First-principles data

Compound & Symmetry & Case & Theory & Remark & Result \\
\hline
Sn$_2$CdMgK$_4$ & #187 & (11-20) surface plane, thickness t = 13.0 Å & r²SCAN & - & mean nearest-neighbour distance 3.186 Å; slab thickness between the outermost nuclei 11.45 Å; shortest interatomic distance 2.778 Å \\
PdSrSi & #198 & (001) surface plane, thickness t = 9.7 Å & r²SCAN & - & γ$_{surf}$ 1.1 J m⁻² \\
Sc4Pt2CuZn & - & (11-20) film, about 9 Å thick ({110} on the underlying cubic axes), with Ni for the outermost Cu & PBEsol & - & average DOS within approximately ±0.2 eV of the Fermi level 0.808 states/eV per atom \\
AuNaO$_2$ & #63 & (100) surface plane, thickness t = 3.6 Å & HSE06 & - & VBM depth below vacuum 5.8 eV \\
AlB$_2$P$_2$As & #5 & - & PBEsol & - & E$_{form}$ -0.2 eV atom⁻¹ \\
AlNi$_7$ & #139 & (100) surface plane, thickness t = 8.7 Å & r²SCAN & - & γ$_{surf}$ 2.5 J m⁻² \\
CoSi & P21/c & (001) surface, 9.0 Å film & HSE06 & doubtful: it includes the strain energy of another functional's geometry & γ$_{surf}$ 2.0 J m⁻² \\
TaScCa2O6 & No. 225 & - & HSE06 & - & E$_{form}$ -3.2 eV atom⁻¹ \\
Rb2PoBr6 & Fm-3m & (111) surface, 12.5 Å film & HSE06 & - & γ$_{surf}$ 0.0 J m⁻² \\
CoAlF6 & R-3 & (10-10) surface, 7.2 Å film & r²SCAN+rVV10 & - & electron affinity χ 8.4 eV \\
SnFe$_3$Hf$_2$ & #194 & $\mathrm{V_{Hf}}$[0] defect, periodic cell with 36 atoms & r²SCAN+rVV10 & - & average DOS within approximately ±0.4 eV of the Fermi level 0.607 states/eV per atom; spin polarization near the Fermi level -17.12 %; maximum atom-resolved spin moment 2.411 μ_B \\
Zr2Sn & I4/mcm & neutral Sn vacancy, 24-atom cell, Zr-rich & r²SCAN & - & formation energy 1.4 eV \\